Computed values

Crystal	Symmetry	Functional	Average of the 6 shortest interatomic distances from the N site [Å]
tantalum niobium nitride (TaNbN2)	Cm, monoclinic	r2SCAN	2.233